Task: estimate the DFT-r2SCAN result for the (100) surface of Ho6Ni2Ga (Immm) (no spin).
Answer: surface energy σ 1.2 J m-2

Task: estimate the DFT-r2SCAN result for Re2Si (#139).
Answer: calculated density 16.46 g/cm^3, E_coh 6.81 eV per atom and DOS(EF) 0.36 per eV per atom

Task: estimate the DFT-r2SCAN result for the (2 2 1) face of Hf2Ni2Pd (#127) (NM calculation).
Answer: surface energy σ 2.1 J m-2

Task: estimate the MS2 result for L13 Pt3Cu.
Answer: calculated density 19.06 g/cm^3 and DOS(EF) 0.73 per eV per atom

Task: estimate the DFT-r2SCAN result for Ca2AlGe2 (Immm).
Answer: calculated density 3.67 g/cm^3, E_coh 3.66 eV per atom and DOS(EF) 0.405 per eV per atom

Task: estimate the DFT-r2SCAN result for the (131) surface of Zr3GeSi (Cmmm).
Answer: r2SCAN-calculated energy of nondissociative adsorption of H2O -1.32 eV

Q: What does DFT-r2SCAN give for Mg36O (#156) (NM calculation)?
A: The formation energy per atom is -0.1 eV per atom.

Task: estimate the DFT-r2SCAN result for Ca12PtV7O32 (P1).
Answer: V/N 13 Å³ per atom